When interstitial O in the near-interface region of the Al2O3/Ga-terminated GaAs(001) system (2.4 Å into the GaAs from interface 2, the lower cation-terminated (001) face of GaAs against Al2O3, bonded to 1 As + 1 Ga at charge 0, bonded to 4 Ga at charge -2) is calculated with HSE06 (remark: one site in one model; a metastable level; its depth differs with its charge; this method missed its lab check; includes rebonding), the vertical level above valence band of GaAs (charge -1 to -2) is 0.37 eV, the relaxation energy after the vertical transition (charge -1 to -2) is 0.22 eV and the mass-weighted displacement ΔQ between the charge states (-1/-2) is 4.5 amu^½ Å. When near-interface O vacancy in HfO2/GaAs(110) (3.2 Å into the amorphous HfO2 from interface 1, the upper (110) face of GaAs against HfO2, at a site bonded to 4 Hf) is calculated with HSE06 (remark: one site in one model; a lower structure may be missing; this method missed its lab check), the vertical level above valence band of GaAs (charge +2 to +1) is 1.40 eV, the relaxation energy after the vertical transition (charge +2 to +1) is 1.03 eV and the mass-weighted displacement ΔQ between the charge states (+2/+1) is 5.8 amu^½ Å. When V_As near the interface of coherently strained Al0.25Ga0.75As on GaAs(001) (6.4 Å into the GaAs from interface 1, at a site bonded to 4 Ga) is calculated with HSE06 (remark: one site in one model; a metastable level; this method missed its lab check), the vertical level above valence band of GaAs (charge +3 to +2) is 0.42 eV, the relaxation energy after the vertical transition (charge +3 to +2) is 0.33 eV and the mass-weighted displacement ΔQ between the charge states (+3/+2) is 5.2 amu^½ Å. We ran HSE06 on V_P near the interface of pseudomorphic In0.5Ga0.5P on GaAs(001) (3.5 Å into the In0.5Ga0.5P from interface 1, at a site bonded to 2 Ga + 2 In) (remark: one site in one model; this method missed its lab check) and found that its vertical level above valence band of GaAs (charge +1 to 0) is 1.27 eV, its relaxation energy after the vertical transition (charge +1 to 0) is 0.45 eV, its vertical level above valence band of GaAs (charge 0 to +1) is 0.46 eV, its relaxation energy after the vertical transition (charge 0 to +1) is 0.37 eV and its mass-weighted displacement ΔQ between the charge states (+1/0) is 4.8 amu^½ Å.